First-principles data

With PET-OMat-S (machine-learned potential), we obtain for Nb substituting for V (site 2 of 4) in HfTa3V4C8 (Pm) (1 in 8) an energy of substitution of -0.10 eV.

Calculations on a neutral vacant Sr site in monoclinic Sr2UCu2S5 (C2/m) (30-atom cell, μi = μi(pure element)) with PBEsol yield a formation enthalpy of 3.85 eV.

Calculations on the (10-10) surface of HfAuAl (P-62m) (11.7 Å film) with HSE06 (remark: doubtful: it includes the strain energy of another functional's geometry) yield a specific surface energy of 2.15 J/m2.

Calculations on orthorhombic Nb6Mo5Rh (Immm) with PET-OMat-S (machine-learned potential) yield a formation energy from the elements of -0.16 eV/atom.

Calculations on orthorhombic Cd6S5Se (C222) with HISS yield a harmonic average of the effective mass of holes over crystal directions of 0.376 m₀.

Calculations on the (110) surface of SrV3O8 (C2/m) (9.3 Å film) with LDA yield a calculated bandgap of 0.39 eV.

Calculations on the (10-10) surface of V2Ru (P-3m1) (10.7 Å film) with HSE12s yield a density of states N(E) averaged over approximately EF ± 0.2 eV of 0.666 states/eV per atom.

With HSE06, we obtain for BaMgAuSiGe (C2221) (remark: doubtful: it includes the strain energy of another functional's geometry) an energy relative to the composition-weighted average of BaMgAuSi2 and BaMgAuGe2 in their I-4m2 forms of -1.732 meV/atom.